Calculated properties

formula, symmetry, case, theory, isotropic ¹⁷O hyperfine coupling a [MHz], axial ¹⁷O hyperfine coupling b (A∥ = a + 2b) [MHz], quadrupole coupling eQVzz/h of ¹⁷O [MHz], field-gradient asymmetry η, net spin on the atom (in its Voronoi cell) [electrons], net s spin on the atom (in its PAW sphere) [electrons]
α-quartz SiO2, P3221, "Fe on Si's site, charge 0, spin 2, about C2 symmetry, nucleus: O with 1 Si at 1.62 Å and 1 Fe at 1.76 Å, 1.76 Å from the atom with the most spin, mean of 2 alike", HSE06, -16.3, -3.85, -4.68, 0.39, 0.129, 0.008